{"compound": "Co₃Ga₈Y₃", "space_group": "Immm, #71", "method": "DFT-r2SCAN", "maximum local moment m_max [μB]": 1.74, "magnetization [T]": 0.00, "absolute value of the spin polarization at EF [%]": 0.00, "FM stabilisation energy against the most favourable competing order [meV per magnetic atom]": -28}